First-principles data

[PBE0-D3(BJ)] gas-phase reaction Sn(SiMe3)4 → Sn(SiMe3)3 + SiMe3: BDE at 298 K = 276.2 kJ mol⁻¹, entropy change of the reaction at 298 K and 1 bar = 212 J/(mol K)
[DFT-r2SCAN] N segregant at the Ti-terminated Rh(111)/TiN(111) coincidence interface, one solute atom per 1.00 nm², matched at 16:13 surface cells, rotated by 13.9°, TiN strained by -0.4% and -0.4% (remark: not checked against measurements; an idealized interface, with no sites tried inside the TiN; the conductor would break within itself first): interstitial-solute segregation energy to the TiN fracture surface from bulk rhodium (negative for favorable segregation) = -4.37 eV